Calculations on the calcium copper phosphide CaCuP (space group P6_3/mmc) (+0.5% biaxial strain in the (0001) plane) with vdW-DF-cx yield a near-Fermi-level density of states (DOS, window half-width ≈ 0.2 eV) of 0.130 states/eV per atom. Calculations on HfSSe (space group P3m1) (+3% biaxial strain in the (0001) plane) with PBE+D3(BJ) yield a cell volume per atom of 23.9 Å3/atom. Calculations on Y2Sc3N5 (space group R-3m) with GGA-PBEsol yield an a-axis lattice constant of 3.275 Å, a length of lattice vector c of 40.08 Å, a ρ_calc of 5.120 g cm⁻³, a ⟨d_NN⟩ of 2.298 Å, a shortest center-to-vertex distance in the N coordination polyhedron of 2.277 Å and a largest N–ligand distance in the first coordination shell of 2.372 Å. With PET-MAD-S 1.6 (machine-learned potential), we obtain for the hafnium titanium copper germanide HfTiCu2Ge2 (space group Cmcm) a cell volume per atom of 15.2 Å3/atom. Calculations on the rhenium manganese carbide Re11MnC4 (space group Amm2) with GGA-PBE yield a total magnetic moment per atom of 0.00 μB/atom. With LDA, we obtain for the Fe-Rh-Pt-Al compound FeRhPtAl (space group Pmmm) (+3% uniaxial strain along [010]) a near-Fermi-level density of states (DOS, window half-width ≈ 0.2 eV) of 1.003 states/eV per atom, a mean magnitude of the group velocity on the Fermi surface of 2.497 10⁵ m/s, a near-E_F spin polarization of -76.43 % and a maximum site-projected spin moment of 2.855 μ_B. With r²SCAN, we obtain for the potassium cadmium nickel fluoride KCdNiF6 (space group Imma) a maximum site-projected spin moment of 0.910 μ_B. Calculations on W2SeTe3 (space group P-3m1) with LDA yield a computed band gap of 0.56 eV.